First-principles data

When HBr adsorbed at the bare (001) face of monoclinic ZrO2 (coverage 0.93 per nm², reacted: split into Br (on Zr) and H (on O), 1 Br-H bond opened) is calculated with r2SCAN+rVV10 (remark: the surface is metastable, as it has a lower form), the net Bader charge on the adsorbate's original atoms is -0.06 e and the shift in the local vacuum level above the surface upon adsorption is 0.30 eV.